First-principles data

HSE06 run on F on O's site in amorphous InGaZnO4, at an O site originally bonded to Ga at 1.84 Å, Zn at 1.96 Å, In at 2.19 Å (remark: a learned potential made the glass; not checked against measurements; one site in one model) finished: Fermi level, counted upwards from the conduction band minimum, at which the ion takes two electrons and parts into a neutral O vacancy and a distant ion (charge +1) = 0.80 eV